Simulation summary

Within HISS, C on Si's site near the interface of nitrided SiO2 on 4H-SiC(11-20) (0.9 Å into the 4H-SiC from interface 1, at a site bonded to 1 C + 2 N + 1 O) (remark: one site in one model; one charge is only metastable; the same calculation in HSE06 missed its lab check) is found to have an E(+2/+1) − E_V in terms of the 4H-SiC valence band edge of -0.47 eV and an E(-1/-2) − E_V in terms of the 4H-SiC valence band edge of 4.51 eV.